With scalar-relativistic MP2, we obtain for a pair of neutral H and Ti atoms in vacuum (lowest electronic state found, relative to the separate atoms) (remark: not checked against measurements; less sure, as one determinant describes the pair poorly) an interatomic potential at 1.3 Å of -0.225 eV.